Computed values

Formula, Case, Theory, Remark, "E_removal (neutral SiCl₃ to infinite separation, unrelaxed) [eV]"
clean Si(100)-p(2×2) buckled-dimer surface after addition of 13.5 Cl atoms per nm², "recoil ejection of SiCl3 from the surface, SiCl₃ group with 1 Si–Si back-bond and its Si at 1.88 Å below the outermost atom, launched as a whole along the outward normal, 1.18 nm² surface cell, T = 0 K", HSE06 on r2SCAN geometries, the same calculation in r2SCAN missed its lab check on differences between elements' cohesive energies, 2.57